{"compound": "HfZrO4", "space_group": "Pc", "system": "nearest-neighbor Al_Zr–C_O pair, +3 charge state, polar o-phase, Hf and Zr ordered on alternate (001) planes, O site with O–Zr = 2.04–2.16 Å (×2) and O–Hf = 2.13 Å (×1)", "method": "r2SCAN", "remark": "such values missed their lab check", "O 1s E_B(defective) − E_B(pristine) in the initial-state picture for an atom 3.4 Å from the defect centre [eV]": 0.48, "O 1s ΔBE (initial state, defective minus perfect crystal, 2-atom average at 3.6 Å from the defect center) [eV]": 0.56, "O 1s E_B(defective) − E_B(pristine) in the initial-state picture for an atom 3.8 Å from the defect centre [eV]": 0.77, "O 1s E_B(defective) − E_B(pristine) in the initial-state picture for an atom 3.9 Å from the defect centre [eV]": 0.39, "O 1s E_B(defective) − E_B(pristine) in the initial-state picture for an atom 5.4 Å from the defect centre [eV]": 0.60}
{"compound": "rutile TiO2", "space_group": "P4_2/mnm", "system": "V_O, charge 0, spin 1, about C1 symmetry, nucleus: O with 3 Ti at 1.88 to 2.03 Å, 2.03 Å from the atom with the most spin", "method": "r²SCAN on HSE06 geometries", "remark": "the sign means little, as η is near 1", "¹⁷O quadrupolar coupling constant C_Q [MHz]": -1.19}
{"compound": "antipolar o-HfO2 (Pbca) containing 6.25% La and 3.12% Ce on a cation basis plus compensating V_O on 1.56% of the O sublattice", "system": "0 GPa, Hf29La2CeO63 quasirandom supercell, single configuration", "method": "HSE06 on r²SCAN+rVV10 geometries", "remark": "not checked against measurements", "HOMO energy relative to the polar Pca2_1 phase, anion-aligned [eV]": -0.07, "conduction-band offset relative to the polar Pca21 phase (anion-aligned) [eV]": -0.02}
{"compound": "amorphous SiO2 with 4.1×10¹⁴ OH/cm²", "system": "reaction [C5H8N2]H* + RuO4 → [C5H8N2]ORuO2(OH)* at a full inhibitor layer of 1,3-dimethylimidazol-2-ylidene (bound by IMe + H* → C5H9N2*; 0.7 per nm²), 1.45 nm² surface unit cell, gas-phase pressure of 10 Pa", "method": "transition-state theory on rev-vdW-DF2//r²SCAN+rVV10", "remark": "not checked against measurements; one patch of a glass that a learned potential made; the slab has a lower form; with estimated vibrations", "Arrhenius activation energy at 250 °C, relative to the adsorbed state [eV]": 1.01, "log10(k/s⁻¹) from the adsorbed state at 250 °C": 1.8, "log10(k_rev/s⁻¹) at 250 °C": -6.4, "log10 γ (γ = reaction probability per collision) at 250 °C": -9.6}
{"compound": "the gas-phase dissociative ionization e⁻ + PtHMe3 → PtMe3⁺ + H + 2 e⁻", "method": "PBE0-D3(BJ)//ωB97X-D3(BJ)", "remark": "not checked against measurements", "thermodynamic threshold energy at 0 K [eV]": 8.75}
{"compound": "the gas-phase dissociation TiF3Cl → TiF3 + Cl", "method": "PBE0-D3(BJ)//ωB97X-D3(BJ)", "remark": "not checked against measurements", "energy required to break the bond at T = 0 K [eV]": 4.01}
{"compound": "polar orthorhombic (Pca21) Hf0.5Zr0.5O2 with Sc on 6.25% of the cation sites and compensating vacancies on 1.56% of the O sites", "system": "(111) film at 0% biaxial strain, one quasi-random Hf15Zr15Sc2O63 cell, single domain, axis 1 the long one and 3 along the polarization as counted from fluorite", "method": "LDA", "remark": "not checked against measurements", "elastic stiffness constant C44 [GPa]": 84, "elastic stiffness constant C55 [GPa]": 89, "elastic stiffness constant C66 [GPa]": 125}
{"compound": "amorphous Ta2O5 with 4.7×10¹⁴ OH/cm²", "system": "reaction O-H* + HfCl4 → O-HfCl3* + HCl at a full inhibitor layer of aniline (bound by aniline + OH* → C6H6N* + H2O; 3.9 per nm²), less one molecule per cell,, simulation cell cross-section 1.27 nm²", "method": "ωB97M-V//r²SCAN+rVV10", "remark": "not checked against measurements; one patch of a glass that a learned potential made; the slab has a lower form", "ΔE_TS (vs. separated reactants) [eV]": -0.29, "activation barrier from the adsorbed state [eV]": 1.02, "E_TS(inhibited) − E_TS(uninhibited), each at its best site [eV]": 1.08, "energy of the adsorbed products relative to the separated reactants [eV]": -0.80, "reaction energy from the separated reactants to the separated products [eV]": -0.60}